First-principles data

rock-salt LaTe in #225
functional: DFT-PBEsol
formation energy per atom: -1.60 eV per atom
measured: formation enthalpy -279.2 kJ/mol (298 K, Knudsen effusion mass spectrometry)

orthorhombic Ti3HfN2 in #38
functional: DFT-PBEsol
formation energy per atom: -1.42 eV per atom

cubic PtZrGe in #216
functional: DFT-PBE
formation energy per atom: -1.00 eV per atom

zinc-blende TaN in #216
functional: DFT-PBE
formation energy per atom: -0.65 eV per atom
measured: TaN (phase not stated): formation enthalpy -252.3 kJ/mol, or -1.307 eV/atom (298 K)